{"formula": "Mn2 Sc1", "sg": "Fd-3m, No. 227", "xc": "r2SCAN", "remark": "doubtful: the run may have ended in a false, metastable or unconverged electronic or spin state", "mean atomic volume [Å^3/atom]": 14.1}
{"formula": "Ag1 Bi1 S1", "sg": "P1, No. 1", "xc": "r2SCAN+D3(BJ)-ATM", "mean atomic volume [Å^3/atom]": 25.8}